Cl on O's site in amorphous In-Ga-Zn oxide (In:Ga:Zn = 2:1:2), at an O site originally bonded to Zn at 2.01 Å, In at 2.08 Å, In at 2.19 Å, In at 2.24 Å, Fermi level at the conduction band minimum, against ½Cl2 and ½O2 | DD-PBE0 (remark: a learned potential made the glass; not checked against measurements; one site in one model; the ion has left its site, so it's more like an interstitial near a neutral vacancy) | formation energy (charge -1) 2.73 eV
midpoint of 1/3[1-100] slip on (0001) in random hcp Ru<sub>0.833</sub>Mo<sub>0.167</sub>, without segregation | DFT (r2SCAN) (remark: not checked against measurements) | generalized stacking fault energy 822 mJ/m²